orthorhombic CaAuAl [Pnma, orthorhombic], neutral Au_Ca, 24-atom supercell, referenced to the pure elements | BEEF-vdW (remark: doubtful: it includes the strain energy of another functional's geometry) | defect formation energy 1.06 eV